Computed values

Cr3Si-type Nb3Si, -2.25% isotropic strain within the (001) plane / LDA / density of states within about 0.2 eV of the Fermi level: 1.129 states/eV per atom
antimony(III) oxide (space group P6_3mc), P = 12 GPa / r2SCAN / lattice constant a: 7.238 Å / lattice constant c: 5.549 Å / density: 7.692 g/cm³ / mean distance to the nearest neighbour: 2.058 Å [observed: Sb2O3 (phase not stated) at ambient pressure: density = 5.67 g/cm³ (printed as specific gravity)]